* CoNi8Cu2 (C2/m): r²SCAN volume magnetization μ0M 0.72 T, electron spin polarisation at εF -67 %
* GdRe4Si2 (Pnnm): r²SCAN elastic constant C44 128 GPa, elastic constant C55 146 GPa, elastic constant C66 154 GPa
* sillimanite-type lithium zinc fluorosulphate: r²SCAN 2p orbital population per F atom (occupied states) 5.8, fluorine 2p band centre (filled states only, valence band top at zero) -3.21 eV
* Hf6AuSn (Pm-3): r²SCAN nearest-neighbour spacing d(Hf–Hf) 2.71 angstrom, minimum Hf–Au interatomic distance 3.06 angstrom, minimum Hf–Sn interatomic distance 3.08 angstrom
* Rb3ZrF7 (Cm): r²SCAN formation energy -3.54 eV/atom
* LiCoRhF6 (P4_2nm): r2SCAN+U mean atomic volume 11.2 A^3/atom
* Cu3(OH)2F4 (P2_1/c): r2SCAN+U total magnetic moment per atom 0.00 μB/atom
* CsAt2 (I4/mmm): r2SCAN + SOC valence-band spin splitting 0.00 meV, linear spin-splitting coefficient for holes 0.00 eV Å, conduction-band spin splitting 0.00 meV, conduction-band spin-splitting coefficient α 0.00 eV Å
* C12H12F5NO4Ti (P-1): r2SCAN+rVV10 shifted to the HSE06 gap static refractive index n(0) 1.72, high-frequency relative permittivity 2.95, real refractive index (589 nm) 1.75, static electronic birefringence 0.185, Δn(589 nm) 0.209, Abbe coefficient 28
* Pt3Pb2Se2 (Cmcm): r²SCAN lightness (L*) 75, CIELAB a* 1, CIELAB b* (+ yellow, − blue) 1, CIELAB chroma C* 2
* PaNiRh2 (P4/mmm): r²SCAN optical absorption per unit volume of a small spherical particle in water between 400 and 700 nm 6.6 μm²/μm³, optical absorption per unit volume of a small spherical particle in water between 700 and 1350 nm 4.8 μm²/μm³
* Li2YScTe4 (P2/m): r2SCAN+rVV10 density of states effective mass for electrons 1.1 m_0, conduction-band effective DOS at 300 K 3.1e+19 per cm³, E_CB2 − E_CB1 0.02 eV, hole effective mass mh* 0.50 m_0, effective hole mass for density of states calculations 1.1 m_0, 300 K effective density of valence-band states NV 3e+19 per cm³
* Hf5In2 (C2/m): r²SCAN interband ε2 at 3 eV 16, interband ε2 at 5 eV 9.2
* TlAm2F8 (C2/m): r²SCAN formation energy -3.47 eV/atom
* Sr5Sb4 (Cmce): r2SCAN+rVV10 average electron effective mass 0.86 m_0
* Ca2MgNi2 (Immm): r²SCAN modulus of elasticity in shear 26.4 GPa, E-modulus 67.4 GPa, Poisson ratio (ν) 0.28, density 3.53 g/cc, bulk modulus (K) 50.0 GPa, universal anisotropy index A^U 0.42